Calculated properties

compound, symmetry, case, theory, remark, result
N4 Sc3 Ti1, "Cmmm, #65", "point defect H_N (next to 5 Sc and 1 Ti), 1 of 16 replaced", OFR2, -, DOS within ~0.4 eV of EF 0.241 states/eV per atom
CdHfF6, -, "(001) film, about 8 Å thick, with Cl for the outermost F", optPBE-vdW, -, valence band maximum below the vacuum level 8.48 eV
Ag2 Ca1 Li2 P2, "R-3m, #166", -, r²SCAN+SOC, -, DOS within ~0.2 eV of EF 0.069 states/eV per atom
Ca8 In2 Pt1, "C2/m, #12", -, HSE06, -, DOS within ~0.4 eV of EF 0.582 states/eV per atom
Nb3 Pt2 Ti4(0001) surface, "P-3m1, #164", film thickness 8.4 Å, PET-OMat-S (machine-learned potential), -, γ_surf 3.10 J/m2
HgB4O7, Pmn21, -, HISS, -, calculated HOMO-LUMO gap 4.559 eV
C1 Cr1 N3 Ti3, "R3m, #160", -, HSEsol, -, largest single-site spin moment (m_max) 2.430 μ_B
Ca1 Ga4 O7, "C2/c, #15", "point defect H_O (site 3 of 4), 1 of 14 replaced", WC, -, calculated largest energy gap near the Fermi level 2.787 eV; calculated HOMO-LUMO gap 0.000 eV
Ga1 Hf3 N1, "Cmcm, #63", "point defect V_Hf[0] (15-fold site), 30-atom supercell, elemental reference states", HSE06, doubtful: it includes the strain energy of another functional's geometry, formation energy E_f 3.22 eV
Li1 Nb2 O8 Ta1, "P-1, #2", -, r2SCAN, -, formation energy -2.92 eV per atom
Pt1 Zn7, "Fm-3m, #225", -, r²SCAN+SOC, -, formation energy -0.16 eV per atom
Mg1 Pb2 Se4 Sn1, "C2/m, #12", -, r2SCAN, -, calculated band gap 0.59 eV
Al4 Cd1 S1 Sb4, "R3m, #160", "point defect Se_Sb (site 3 of 4), 1 of 16 replaced", HSE06, -, calculated HOMO-LUMO gap 0.000 eV
MoMn2Al, Fm-3m, "(110) surface, 8.2 Å film", PBEsol+DMFT, -, largest lasting magnetic moment of any d shell in the paramagnetic regime 3.321 μ_B; largest instantaneous d-shell magnetic moment 3.530 μ_B
Br2 Cl4 Cs2 Ir1(100) surface, "I4/mmm, #139", film thickness 11.1 Å, HSE06, doubtful, calculated band gap 0.97 eV
O4 Ti1 V1, "Pca21, #29", -, PBEsol, -, formation energy -2.74 eV per atom
fluorite-type HgF2(110) surface, -, film thickness 9.8 Å, PBEsol, -, EA 6.31 eV
Pu1 Sb1 Te1(100) surface, "P4/nmm, #129", film thickness 6.4 Å, PET-OMat-S (machine-learned potential), -, γ_surf 0.82 J/m2
Mo1 N12 W1 Zr6, "Cm, #8", -, PBEsol, -, formation energy -1.34 eV per atom
Ge3 Mg2 O8, "C2/m, #12", -, MACE-MPA-0+D3(BJ) (machine-learned potential), -, average volume per atom 10.5 Å³ per atom
Au6 Cu3 Ga2(100) surface, "P-1, #2", film thickness 4.6 Å, PBEsol, -, WF 4.84 eV
Ag3 S3 Se1 V1, "R3m, #160", "point defect Mg_Ag, 1 of 12 replaced", RS-DDH, -, calculated largest energy gap near the Fermi level 1.772 eV; calculated HOMO-LUMO gap 1.772 eV; total spin moment per cell 1 μ_B; largest single-site spin moment (m_max) 0.985 μ_B
C3 Cr1 Mo1 W1(11-20) surface, "P3m1, #156", film thickness 8.5 Å, r2SCAN, -, mean nearest-neighbour (NN) spacing 2.044 Å; distance between the top and bottom atomic planes of the slab 7.071 Å; min. internuclear distance 1.886 Å
Ag1 Au1 Mg3 Rh1 Y3, "P-6, #174", -, PBEsol, -, calculated band gap 0.00 eV
C2 O1 Sc8(110) surface, "C2/m, #12", film thickness 16.8 Å, HSEsol, doubtful: it includes the strain energy of another functional's geometry, γ_surf 1.51 J/m2
15R-SiC, "R3m, #160", "point defect Ir_Si (site 2 of 5), 1 of 20 replaced", r2SCAN, -, substitution energy E_sub 4.72 eV
Hf3 In3 Ti2, "P63/mcm, #193", "point defect Hf_Ti[0], 32-atom supercell", r2SCAN, -, DOS within ~0.4 eV of EF 0.923 states/eV per atom
Ta2 Ti1 W8, "C2/m, #12", -, r²SCAN+SOC, -, formation energy -0.07 eV per atom
V3W5, P4/mmm, "(110) surface, 8.7 Å film", HISS, -, WF 4.99 eV
Au1 Cu1 Ge2 La1(100) surface, "I-4m2, #119", film thickness 6.4 Å, r2SCAN, -, DOS within ~0.2 eV of EF 0.524 states/eV per atom
Ag2 I6 Tc1, "R-3, #148", -, LDA, -, calculated band gap 0.00 eV
Ge1 Pr1 Ti1(100) surface, "P4/nmm, #129", film thickness 8.0 Å, SevenNet-l3i5 (machine-learned potential), -, γ_surf 1.08 J/m2